First-principles data

Task: estimate the rev-vdW-DF2 result for the cleavage of adsorbed TiNI₂ into adsorbed TiI₂ and one N adatom on the (N,Ti)-terminated (100) face of TiN (remark: a much lower path may exist).
Answer: length of the breaking Ti-N bond in the transition state 2.73 Å, TS imaginary mode frequency with a frozen slab (absolute value) 29 cm-1, net Bader charge on the adsorbate in the activated complex -0.62 e and ZPE correction to the forward barrier -0.03 eV